DFT results

MoCoCu2 (P4/mmm) by DFT-PBEsol (remark: doubtful) → net moment 0.1 μB/atom